Simulation summary

We ran r²SCAN on the (110) surface of Mo2Re2H3 (Pbam) and found that its E_surf is 2.5 J m⁻². We ran r²SCAN on an AuCd₂Cs(10-14) slab (R3m) and found that its E_surf is 0.4 J m⁻². We ran r²SCAN on a B₁₆Co₇Sc₁₂(0001) slab (P6/mmm) and found that its E_surf is 1.9 J m⁻². We ran PBEsol on a Fe₄NbW(0001) slab (P6₃mc) and found that its E_surf is 3.4 J m⁻².